H⁻ + GeH3⁺ ion-pair channel of gas-phase GeH4 under electron impact
functional: CCSD(T)//ωB97X-D3(BJ)
remark: not checked against measurements
thermochemical threshold energy at 0 K: 10.86 eV

gas-phase ion-pair formation e⁻ + SnHEt → SnH⁻ + C2H5⁺ + e⁻
functional: B2GP-PLYP-D3(BJ)//ωB97X-D3(BJ)
remark: not checked against measurements
thermochemical threshold energy at 0 K: 9.10 eV

gas-phase dissociative electron attachment e⁻ + SiCl3(OMe) → SiCl2(OMe)⁻ + Cl
functional: ωB97M-V//ωB97X-D3(BJ)
remark: not checked against measurements
thermochemical threshold energy at 0 K: 2.21 eV

NH2⁻ production from N2H4 by gas-phase dissociative attachment (neutral fragment NH2), parent molecule: hydrazine
functional: ωB97M-V//ωB97X-D3(BJ)
remark: not checked against measurements
thermochemical threshold energy at 0 K: 2.11 eV

Cl⁻ + Ge(OH)2⁺ ion-pair channel of gas-phase GeCl(OH)2 under electron impact
functional: PBE0-D3(BJ)//ωB97X-D3(BJ)
remark: not checked against measurements
thermochemical threshold energy at 0 K: 8.03 eV

the gas-phase dissociative electron attachment e⁻ + VO(OMe) → VO + OCH3⁻
functional: CCSD(T)//ωB97X-D3(BJ)
remark: not checked against measurements; some of this molecule's thresholds have a large triples correction
thermochemical threshold energy at 0 K: 2.56 eV

the gas-phase dissociative ionization e⁻ + GeH2Me2 → GeHMe2⁺ + H + 2 e⁻
functional: B2GP-PLYP-D3(BJ)//ωB97X-D3(BJ)
remark: not checked against measurements
thermochemical threshold energy at 0 K: 10.25 eV

the gas-phase dissociative electron attachment e⁻ + RuHF3 → RuHF2 + F⁻
functional: CCSD(T)//ωB97X-D3(BJ)
remark: not checked against measurements; a ground state's spin is unsure
thermochemical threshold energy at 0 K: -0.23 eV

H-atom loss on electron ionization of gaseous CH2FCH=CH2 (products: CHFCHCH2⁺ + H + 2 e⁻), parent molecule: 3-fluoropropene
functional: r2SCAN-D4//ωB97X-D3(BJ)
thermochemical threshold energy at 0 K: 11.24 eV

Cl-atom loss on electron ionization of gaseous Sn(SiCl3)Cl3 (products: Sn(SiCl3)Cl2⁺ + Cl + 2 e⁻)
functional: PBE0-D3(BJ)//ωB97X-D3(BJ)
remark: not checked against measurements
thermochemical threshold energy at 0 K: 11.35 eV

electron-induced cleavage of a free NiCl2(PH3) molecule into neutral NiCl2, the PH3⁺ fragment ion and 2 outgoing electrons
functional: ωB97M-V//ωB97X-D3(BJ)
remark: not checked against measurements
thermochemical threshold energy at 0 K: 10.61 eV

H-atom loss on electron ionization of gaseous NH2OH (products: H2NO⁺ + H + 2 e⁻), parent molecule: hydroxylamine
functional: PBE0-D3(BJ)//ωB97X-D3(BJ)
thermochemical threshold energy at 0 K: 12.30 eV

the gas-phase dissociative electron attachment e⁻ + Mo(cod)(CO) → Mo(CO)⁻ + cod, cod: 1,5-cyclooctadiene
functional: r2SCAN-D4//ωB97X-D3(BJ)
remark: not checked against measurements; a ground state's spin is unsure
thermochemical threshold energy at 0 K: 2.07 eV

the gas-phase dissociative electron attachment e⁻ + TeHBr → TeH + Br⁻
functional: ωB97M-V//ωB97X-D3(BJ)
remark: not checked against measurements
thermochemical threshold energy at 0 K: -1.30 eV

the gas-phase dissociative electron attachment e⁻ + SnCl(NH2) → SnCl + NH2⁻
functional: ωB97M-V//ωB97X-D3(BJ)
remark: not checked against measurements
thermochemical threshold energy at 0 K: 2.58 eV

gas-phase dissociative ionization e⁻ + SeH(SMe) → SeH⁺ + SMe + 2 e⁻
functional: B2GP-PLYP-D3(BJ)//ωB97X-D3(BJ)
remark: not checked against measurements
thermochemical threshold energy at 0 K: 12.00 eV

electron-induced cleavage of a free SiH2(NH2) molecule into neutral SiH2, the NH2⁺ fragment ion and 2 outgoing electrons
functional: CCSD(T)//ωB97X-D3(BJ)
remark: not checked against measurements
thermochemical threshold energy at 0 K: 14.53 eV

I-atom loss on electron ionization of gaseous HfCl3I (products: HfCl3⁺ + I + 2 e⁻)
functional: B2GP-PLYP-D3(BJ)//ωB97X-D3(BJ)
remark: not checked against measurements
thermochemical threshold energy at 0 K: 11.59 eV

gas-phase dissociative ionization e⁻ + SiH(NMe2)3 → SiH(NMe2)2 + NMe2⁺ + 2 e⁻
functional: PBE0-D3(BJ)//ωB97X-D3(BJ)
remark: not checked against measurements; a ground state's spin is unsure; the ion is taken intact, though it has a lower isomer
thermochemical threshold energy at 0 K: 12.59 eV

gas-phase dissociative electron attachment e⁻ + BH(NMe2) → BH + NMe2⁻
functional: CCSD(T)//ωB97X-D3(BJ)
remark: not checked against measurements
thermochemical threshold energy at 0 K: 4.03 eV

reaction CF3CF=CHF(g) + e⁻ → CHFCFCF2⁺(g) + F⁻(g) + e⁻, parent molecule: (Z)-1,2,3,3,3-pentafluoropropene
functional: r2SCAN-D4//ωB97X-D3(BJ)
remark: not checked against measurements
thermochemical threshold energy at 0 K: 9.46 eV

fragmentation of an isolated W(CO)5(PH3) molecule into W(CO)4(PH3)⁻ and CO upon electron attachment
functional: r2SCAN-D4//ωB97X-D3(BJ)
remark: not checked against measurements
thermochemical threshold energy at 0 K: 0.15 eV

the gas-phase dissociative ionization e⁻ + CH2FCH2F → CH2F⁺ + CH2F + 2 e⁻, parent molecule: 1,2-difluoroethane
functional: ωB97M-V//ωB97X-D3(BJ)
thermochemical threshold energy at 0 K: 12.88 eV

the gas-phase ion-pair formation e⁻ + Si(O)MeCl → Si(O)Me⁺ + Cl⁻ + e⁻
functional: B2GP-PLYP-D3(BJ)//ωB97X-D3(BJ)
remark: not checked against measurements
thermochemical threshold energy at 0 K: 9.10 eV